VMo₂ [I4/mmm] was studied in PET-OMAD-S (machine-learned potential), where its Voigt–Reuss–Hill shear modulus equals 78.32 GPa, its E_VRH equals 211.2 GPa, its c11 equals 388.1 GPa, its c12 equals 150.3 GPa, its c13 equals 155.3 GPa and its c33 equals 388.7 GPa.

Within PET-OMAD-S (machine-learned potential), LuInP₂O₈ [I4̄m2] is found to have a Voigt–Reuss–Hill shear modulus of 64.17 GPa, an E_VRH of 162.4 GPa, a highest phonon frequency at q = 0 for the cell used in the calculation of 1032 cm⁻¹, an alloy formation enthalpy from the I41/amd parent compounds LuPO₄ and InPO₄ of 6.895 meV/atom, a Poisson's ratio (Voigt–Reuss–Hill average) of 0.265 and an aggregate compressional wave velocity V_P of 5.857 km/s.

Hf₃CN₂ [P3̄m1] was studied in GGA-PBEsol (remark: doubtful: two programs disagree under PBEsol), where its Voigt–Reuss–Hill shear modulus equals 184.5 GPa, its E_VRH equals 450.7 GPa, its c11 equals 508.6 GPa and its c33 equals 476.8 GPa.

Pb₆SiO₈ [F4̄3m] was studied in MACE-MPA-0 (machine-learned potential), where its Voigt–Reuss–Hill shear modulus equals 16.99 GPa, its E_VRH equals 43.40 GPa, its c11 equals 48.46 GPa, its c12 equals 24.49 GPa, its c44 equals 21.46 GPa and its Poisson's ratio (Voigt–Reuss–Hill average) equals 0.277.

Within PET-MAD-S 1.6 (machine-learned potential), ZnIn₃PTeSe₃ [P1] is found to have a Voigt–Reuss–Hill shear modulus of 20.54 GPa, an E_VRH of 51.36 GPa, a highest phonon frequency at q = 0 for the cell used in the calculation of 324.0 cm⁻¹, an alloy formation enthalpy from the P1 parent compounds ZnIn₃PTe₄ and ZnIn₃PSe₄ of 5.068 meV/atom, a Poisson's ratio (Voigt–Reuss–Hill average) of 0.250 and an aggregate compressional wave velocity V_P of 3.434 km/s.

Zn₄SSeTe₂ [I4̄2m] was studied in MACE-MPA-0 (machine-learned potential), where its Voigt–Reuss–Hill shear modulus equals 22.85 GPa, its E_VRH equals 59.68 GPa, its c11 equals 68.94 GPa, its c12 equals 40.48 GPa, its c13 equals 41.94 GPa and its c33 equals 74.84 GPa.

KLiHgF₆ [P312] was studied in PET-MAD-S 1.6 (machine-learned potential), where its Voigt–Reuss–Hill shear modulus equals 11.31 GPa, its E_VRH equals 30.10 GPa, its c11 equals 48.93 GPa, its c12 equals 27.11 GPa, its c13 equals 19.20 GPa and its c33 equals 40.93 GPa.

Within PET-OMAD-S (machine-learned potential), In2Al3As4Bi [R3m] is found to have a Voigt–Reuss–Hill shear modulus of 25.47 GPa, an E_VRH of 66.13 GPa, a c11 of 92.01 GPa, a c12 of 38.01 GPa, a c13 of 31.72 GPa and a c33 of 104.1 GPa.

Within GGA-PBEsol, InGa4BSb6 [P3m1] is found to have a Voigt–Reuss–Hill shear modulus of 28.95 GPa, an E_VRH of 73.50 GPa, a c11 of 92.01 GPa, a c12 of 34.96 GPa, a c13 of 28.18 GPa and a c33 of 112.0 GPa.

Sr2IrH5 [I4mm] was studied in MACE-MPA-0 (machine-learned potential), where its Voigt–Reuss–Hill shear modulus equals 25.36 GPa, its E_VRH equals 64.77 GPa, its c11 equals 77.23 GPa, its c12 equals 33.92 GPa, its c13 equals 30.51 GPa and its c33 equals 91.98 GPa.

Within GGA-PBEsol, HgMg₄Se₄Te [Imm2] is found to have a Voigt–Reuss–Hill shear modulus of 13.78 GPa, an E_VRH of 37.53 GPa, a Poisson's ratio (Voigt–Reuss–Hill average) of 0.362, an aggregate compressional wave velocity V_P of 3.807 km/s and a polycrystalline shear wave velocity of 1.770 km/s.

Ga₄AlP₃As₂ [R3m] was studied in MACE-MPA-0+D3(BJ) (machine-learned potential), where its Voigt–Reuss–Hill shear modulus equals 40.68 GPa, its E_VRH equals 105.2 GPa, its c11 equals 149.0 GPa, its c12 equals 58.46 GPa, its c13 equals 49.26 GPa and its c33 equals 153.4 GPa.